Simulation summary

[DFT (PBEsol)] CoAg₆ in R-3m: density of states within about 0.2 eV of the Fermi level = 0.861 states/eV per atom, spin polarisation near the Fermi level = -65.86 %, largest spin moment on one atom = 1.729 μB
[DFT (PBEsol)] Sc₂InSe in R-3m, -1.5% uniaxial strain along [11-20]: density of states within about 0.2 eV of the Fermi level = 0.542 states/eV per atom, mean Fermi velocity = 3.926 10⁵ m/s, energy relative to the unstrained cell = 1.131 meV/atom, uniaxial stress, positive in tension = -1.134 GPa
[vdW-DF2] NiO in I4/m: density of states within about 0.2 eV of the Fermi level = 0.669 states/eV per atom
[DFT (PBEsol)] AgCu₂Ga₅ in Cm, on the lattice of AgCu2Al5: density of states within about 0.2 eV of the Fermi level = 0.306 states/eV per atom